Simulation summary

Formula  Symmetry  Case  Theory  Remark  Result
chromium gallium carbide MAX phase  -  point defect Re_Cr, 1 in every 16 substituted  HSE06  -  DOS near EF (about ±0.4 eV) 0.225 states/eV per atom; spin polarisation near the Fermi level 18.40 %; net μ_spin per cell 35.01 μ_B; largest atomic spin magnetic moment 2.549 μ_B
Zn2Al3  P-3m1  Ga substituting for Al (next to 6 Al and 6 Zn), 1 in 21  r2SCAN+SOC  -  DOS near EF (about ±0.4 eV) 0.328 states/eV per atom
Ga5AlN5P  Cm, No. 8  -  PBEsol  -  DOS near EF (about ±0.4 eV) 0.028 states/eV per atom; arithmetic mean of the Voigt and Reuss shear moduli 89.95 GPa; E_Hill 227.3 GPa; Hill-averaged Poisson ratio 0.263; Vickers hardness (empirical model) 13.58 GPa
G-phase MnAl12  -  point defect Co_Al, Co doping level: 8.33%  MS-PBEl  -  DOS near EF (about ±0.4 eV) 0.462 states/eV per atom
HfZr12Al3  P4/mmm  -  r2SCAN+SOC  -  DOS near EF (about ±0.4 eV) 0.992 states/eV per atom
intermetallic FePt6Cu  Fm-3m, No. 225  -  TM  not the ground state  DOS near EF (about ±0.4 eV) 0.902 states/eV per atom; spin polarisation near the Fermi level -12.86 %; largest atomic spin magnetic moment 3.265 μ_B
lanthanum iridium nickel germanide (La2Ir4NiGe3)  P-4m2, No. 115  point defect Au_Ir (site 1 of 3), 1 in every 12 substituted  r²SCAN  -  DOS near EF (about ±0.4 eV) 0.654 states/eV per atom
magnesium hafnium tantalum nitride (Mg3Hf2TaN6)  C2/m, No. 12  -  MS1  -  DOS near EF (about ±0.4 eV) 0.159 states/eV per atom
barium ruthenium rhodium germanide (Ba2RuRhGe2)  P-4m2, No. 115  point defect Ni_Rh, 1 in every 4 substituted  HSE06  doubtful: it relaxed to a cell whose proportions differ from the given one's by over 8%  DOS near EF (about ±0.4 eV) 0.539 states/eV per atom
calcium nickel ruthenium germanide (CaNiRuGe2)  I-4m2, No. 119  -  PBEsol  -  DOS near EF (about ±0.4 eV) 0.442 states/eV per atom
zirconium vanadium carbide (Zr3V2C5)  C2/m, No. 12  point defect Ge_C (next to 3 V and 3 Zr), 1 in every 15 substituted  LDA  -  DOS near EF (about ±0.4 eV) 0.333 states/eV per atom
intermetallic Ba5Ag3  Fmmm, No. 69  point defect Ba_i^0, 32-atom host supercell  BEEF-vdW  -  DOS near EF (about ±0.4 eV) 1.032 states/eV per atom